{"formula": "Pd2 cluster on defective freestanding 1L-MoS2, with 1 of every 16 top-face S atoms missing", "case": "minimum-energy configuration found, non-reacted with the surface", "xc": "HSE06+D3(BJ)//r2SCAN+rVV10", "remark": "the same calculation in r2SCAN+rVV10 missed its lab check; the flat form isn't level", "Eb = (E_slab + n E_atom − E_cluster/slab)/n [eV]": 3.33}
{"formula": "Sn_5 cluster on the clean TaC(100) surface", "case": "minimum-energy configuration found, non-reacted with the surface", "xc": "GGA-PBEsol", "remark": "the same calculation in r2SCAN+rVV10 missed its lab check; a larger cell may hold a lower, longer shape; the program warned about an electronic state", "Eb = (E_slab + n E_atom − E_cluster/slab)/n [eV]": 3.86}
{"formula": "ZnO(10-10)-supported Sn_4 (clean surface, wurtzite phase)", "case": "minimum-energy configuration found, non-reacted with the surface", "xc": "GGA-PBEsol", "remark": "the same calculation in r2SCAN+rVV10 missed its lab check; the program warned about an electronic state", "Eb = (E_slab + n E_atom − E_cluster/slab)/n [eV]": 3.32}
{"formula": "a 6-atom Mn cluster on bare Si(100), with buckled dimers (p(2×2))", "case": "lowest form found, unreacted with the surface", "xc": "GGA-PBEsol", "remark": "the same calculation in r2SCAN+rVV10 missed its lab check; an atom lies within the surface; the program warned about an electronic state; the flat form isn't level", "Eb = (E_slab + n E_atom − E_cluster/slab)/n [eV]": 3.84, "E_3 + E_3 − EN (adsorbed clusters, N the total number of atoms) [eV]": 1.61}
{"formula": "Ta_2 on ML 1T-SnS2", "case": "lowest-energy structure found, surface reactions included", "xc": "HSE06+D3(BJ)//r2SCAN+rVV10", "remark": "the same calculation in r2SCAN+rVV10 missed its lab check; it reacts with the surface, and a lower structure may well be missing", "Eb = (E_slab + n E_atom − E_cluster/slab)/n [eV]": 7.84}